DFT results

According to r2SCAN+D3(BJ), MgMn2O8 (P-3m1) has an electron effective mass of 3.18 m_0.

According to HISS+SOC, C10H12As2O4 (P-1) has an electron effective mass of 1.61 m_0.